Simulation summary

[PBE] LiScAs2O7 (C2), -1.2% uniaxial strain along [100]: m_e* = 0.58 mₑ
[rSCAN] Li5TaO5 (C2/m), +0.8% uniaxial strain along [100] (remark: doubtful): m_e* = 0.97 mₑ
[mBJ] BaSrZr2O6 (Cmcm), +1.6% biaxial strain in the (001) plane: m_e* = 0.71 mₑ
[PBEsol] orthorhombic Al2B3N4P (#44): m_e* = 0.50 mₑ
[PBE] trigonal GaAlBN3 (#156): m_e* = 0.36 mₑ
[SCAN] monoclinic BaSrHfZrO6 (#10), pressure: 8 GPa: m_e* = 0.51 mₑ
[mBJ] cubic Ba2ZrHfO6 (#225): m_e* = 0.61 mₑ
[r²SCAN+D3(BJ)] trigonal ordered In0.125Ga0.875Se (#156), +1.2% shear deformation between [1-100] and [0001]: m_e* = 0.14 mₑ
[PBE] rhombohedral YGa4N5 (#166): m_e* = 0.22 mₑ
[PBEsol] orthorhombic CdAl2Se2Te2 (#40), C2 chemical order, 50% hetero-pairs: m_e* = 0.21 mₑ
[r²SCAN] Sr3HfZr2O9 (P4/mmm), +2% uniaxial strain along [001]: m_e* = 0.52 mₑ
[mBJ] LiBS2 (R3m), at 2 GPa: m_e* = 0.50 mₑ
[LAK] hexagonal ZrSiC2 (#186): m_e* = 0.27 mₑ
[AM05] tetragonal ordered Cd0.2Zn0.8O (#119), in the unit cell of MgZn4O5: m_e* = 0.12 mₑ
[PBEsol] tetragonal Rb2CaH4 (#139), -3% biaxial strain parallel to (110): m_e* = 0.75 mₑ
[PBE] trigonal MgCdZnS3 (#156): m_e* = 0.18 mₑ